Q: What does r2SCAN+rVV10 give for a film of YGa2(10-11) on Ti2InN(0001)?
A: The ideal work of separation (W_sep) is 3.37 J m-2, the d_min (film–substrate) is 2.59 angstrom and the Φ(YGa2) − Φ(Ti2InN) is -0.72 eV.

Task: estimate the r2SCAN result for the a-Al2O3–crystalline Pt interface (remark: a learned potential made the glass).
Answer: work function of the separated electrode 5.729 eV and unrelaxed interfacial separation energy per unit area 1.193 J m-2

Q: What does r2SCAN+rVV10 give for a film of V2AlC(0001) on B4C(010)?
A: The d_min (film–substrate) is 2.03 angstrom and the interfacial dipole is 0.38 eV.

Q: What does r2SCAN with HSE06 band edges give for the a-ZrO2–largely disordered Zr3Ti interface, with 4.5 interfacial O atoms per nm² (remark: a learned potential made the glass; doubtful)?
A: The p-SBH is 4.327 eV.

Task: estimate the r2SCAN+rVV10 result for a film of Ta2C(01-11) on SrHfO3(010) (remark: this method failed a lab check: work of separation).
Answer: ideal work of separation (W_sep) 2.05 J m-2

Q: What does r2SCAN+rVV10 with HSE06 band edges give for triclinic HfZrO4(101) [baddeleyite (-101)] on Se(10-10)?
A: The valence band offset ΔE_v (positive if lower in Se) is -2.01 eV and the conduction band offset ΔE_c (positive if lower in Se) is 1.78 eV.

Q: What does r2SCAN give for the a-HfO2–largely disordered Sc3Al interface, with 2 interfacial O atoms per nm² (remark: a learned potential made the glass)?
A: The work function of the separated electrode is 3.196 eV and the unrelaxed interfacial separation energy per unit area is 3.987 J m-2.

Task: estimate the r2SCAN+rVV10 with HSE06 band edges result for Pnma Ni2Ge(101) on P-3m1 Ge2Sb2Te5(0001) (remark: this method failed a lab check: a barrier's change between two metals on one substrate).
Answer: n-SBH 0.21 eV and p-SBH 0.12 eV